formula & space group & theory & result & measured \\
\hline
ZrCo4Pt & #216 & r2SCAN meta-GGA & interband part of Im ε(ω) at a photon energy of 3 eV 18; interband part of Im ε(ω) at a photon energy of 5 eV 9.4 & - \\
Cd2P3Cl & #15 & r2SCAN meta-GGA & splitting of the top two valence bands 0.47 eV & - \\
SrAu2Al2 & #129 & r2SCAN meta-GGA & bare conduction-electron plasma energy Ep 4.98 eV; smallest principal Drude plasma energy ħω_p 3.35 eV; lowest-energy plasmon 8.48 eV; Q_LSP (−ε′/ε″) at 633 nm 0.73; solar absorptance at zero transmittance 29 %; luminous transmittance of a 10 nm thick film 29 % & - \\
MgTi5N6 & #12 & r2SCAN meta-GGA & CIE L* 66; a* (CIELAB colour) 29; colour coordinate b* 34; C* (CIELAB color) 44 & - \\
Ta5W4Ru & #123 & r2SCAN meta-GGA & bulk elastic modulus 263 GPa & - \\
La9AlGe3S21 & #146 & r2SCAN meta-GGA & second-order elastic constant C15 0.0 GPa & - \\
YSc3O6 & P21/m & r2SCAN meta-GGA & me* 1.10 mₑ & - \\
TaIr3 & P63/mmc & r2SCAN meta-GGA & shear modulus of elasticity 206 GPa; Young's modulus E 517 GPa; Poisson ratio (ν) 0.25; crystal density 21.2 g/cm3; bulk modulus (K) 351 GPa; elastic anisotropy index Aᵁ 0.10 & TaIr3 (Pm-3m): density 20.6 g/cm³ (approximate) \\
Zr7Pt3 & #186 & r2SCAN meta-GGA & resistivity–mean free path product along the worst axis 33.3 ×10⁻¹⁶ Ω m² & - \\
IrPtGa2 & #123 & r2SCAN meta-GGA & bare plasma frequency ωpl 6.50 eV; root-mean-square Fermi velocity 9.72 ×10⁵ m/s; electrical resistivity times electron MFP 12.0 ×10⁻¹⁶ Ω m²; plasma frequency along the direction where it is lowest 5.49 eV; largest intraband plasma frequency 8.15 eV; ρλ product along the best axis 8.27 ×10⁻¹⁶ Ω m² & - \\
TiNbCrIr & F-43m & r2SCAN meta-GGA & volume per atom 15 Å³/atom & - \\
RhPd3Sb2 & #72 & r2SCAN meta-GGA & main component Vzz of the EFG tensor at Rh 2.53 ×10²¹ V/m²; rhodium electric field gradient (EFG) asymmetry parameter 0.03; main component Vzz of the EFG tensor at Sb -13.4 ×10²¹ V/m²; antimony electric field gradient (EFG) asymmetry parameter 0.27; absolute value of eQV_zz/h at the antimony nucleus 176 MHz; highest-frequency Sb NQR line 52.2 MHz & - \\
TlCd2MnBr8 & #2 & HSE06 hybrid DFT & max. abs. magnetic moment per Mn atom (within atomic spheres) 4.04 μ_B & - \\
V4Mn5Ru & P4/mmm & r2SCAN meta-GGA & magnetization M 0.4 Bohr magnetons per atom & - \\
BaB2S3O13 & #62 & r2SCAN shifted to the HSE06 gap & index of refraction for a-polarized light (589 nm) 1.61; n (E ∥ b, λ = 589 nm) 1.61; refractive index along the c axis at 589 nm 1.60 & - \\
phosphorus & #12 & r2SCAN+rVV10 & electron effective mass along a direction 33° from the reciprocal axis c* 0.38 mₑ; me* along b 0.56 mₑ; electron effective mass in a direction tilted 33 degrees from the a axis 2.3 mₑ & P (black phosphorus, Cmce): electron mass 0.12 m_e (single crystal, cyclotron mass, field perpendicular to bc plane, 10.4 meV, cyclotron resonance) \\
TiZn13 & #12 & r2SCAN meta-GGA & nearest-neighbour Zn–Zn distance 2.56 Å; Ti–Zn nearest-neighbor distance 2.65 Å & - \\
Pd2Te & #62 & r2SCAN meta-GGA & interband part of Im ε(ω) at a photon energy of 0.5 eV 73; interband part of Im ε(ω) at a photon energy of 0.75 eV 47; interband part of Im ε(ω) at a photon energy of 1 eV 35; interband part of Im ε(ω) at a photon energy of 1.25 eV 27; interband part of Im ε(ω) at a photon energy of 1.5 eV 20; interband part of Im ε(ω) at a photon energy of 2 eV 12 & - \\
Ta2VSe2S4 & #160 & r2SCAN+rVV10 & EF-referenced center of mass of the occupied S 3p partial DOS -3.38 eV & - \\
In2P2O7 & #14 & r2SCAN meta-GGA & non-SOC r2SCAN band gap 4.16 eV & - \\
MgZn2Al6 & #12 & r2SCAN meta-GGA & shear modulus of elasticity 30.5 GPa; Young's modulus E 81.4 GPa; Poisson ratio (ν) 0.33; crystal density 3.60 g/cm3; bulk modulus (K) 81.0 GPa; elastic anisotropy index Aᵁ 0.20 & - \\
MgMnP & #62 & r2SCAN meta-GGA & g(EF) 0.32 per eV per atom & - \\
LaMgCoAl2 & P4/mmm & r2SCAN meta-GGA & reflectance (λ = 450 nm) 47 %; reflectance (λ = 550 nm) 50 %; reflectance (λ = 633 nm) 48 %; reflectance (λ = 650 nm) 47 % & - \\
ScIn2F6 & #2 & r2SCAN meta-GGA & absolute value of eQV_zz/h at the indium nucleus 259 MHz; highest-frequency In NQR line 42.2 MHz & - \\
ScZr2Co2 & #127 & r2SCAN meta-GGA & interband part of Im ε(ω) at a photon energy of 0.5 eV 70; interband part of Im ε(ω) at a photon energy of 0.75 eV 48; interband part of Im ε(ω) at a photon energy of 1 eV 38; interband part of Im ε(ω) at a photon energy of 1.25 eV 40; interband part of Im ε(ω) at a photon energy of 1.5 eV 35; interband part of Im ε(ω) at a photon energy of 2 eV 22 & - \\
La2(CN2)3 & #167 & r2SCAN meta-GGA & density of states effective mass for electrons 1.7 mₑ; conduction-band effective DOS at room temperature 5.4e+19 cm⁻³; energy separation between the two lowest conduction bands 0.03 eV; hole mass 3.3 mₑ; m*_DOS,h 14 mₑ; effective density of states for holes at room temperature 1.3e+21 cm⁻³ & - \\
NaTa2Te4 & #12 & r2SCAN+rVV10 & ⟨q_Bader⟩(Na) 0.83 e; ⟨q_Bader⟩(Ta) 1.13 e; ⟨q_Bader⟩(Te) -0.77 e & - \\
C4H10N14O3 & #2 & r2SCAN+rVV10 & me* 9.70 mₑ & - \\
CaNi6P4 & #187 & r2SCAN meta-GGA & spectral width of the hyperbolic regime 0.00 eV; average imaginary part of the interband relative permittivity (800–2500 nm) 38 & - \\
C3H8NO6PZn & #14 & r2SCAN+rVV10 shifted to the HSE06 gap & refractive index along the c axis at 589 nm 1.58; n (E ∥ b, λ = 589 nm) 1.61; index of refraction for a-polarized light (589 nm) 1.62 & - \\
Sr2Ni2Cu & #166 & r2SCAN+rVV10 & CIE L* 74; a* (CIELAB colour) 1; colour coordinate b* 5; C* (CIELAB color) 5 & - \\
La2W2Si2C & C2/m & r2SCAN meta-GGA & real dielectric function ε1(633 nm) 6.1; imaginary permittivity ε″ at 633 nm 17 & - \\